- Nb2PdS6 in C2/m, #12: rev-vdW-DF2 mean bond length between the Nb site and its 5 nearest neighbours 2.490 angstrom